Simulation summary

r2SCAN on HSE06 geometries gives Si on Ga's site next to interstitial H in zinc-blende GaP in F-43m (charge +1, spin 1/2, about C3v symmetry, nucleus: P with 1 Si at 2.24 Å and 3 Ga at 2.38 to 2.41 Å, 4.31 Å from the atom with the most spin, mean of 3 alike) (remark: this charge is never the stable one; the isotropic part lacks core polarization) an isotropic ³¹P hyperfine coupling a of 11.6 MHz and an axial ³¹P hyperfine coupling b (A∥ = a + 2b) of 6.92 MHz.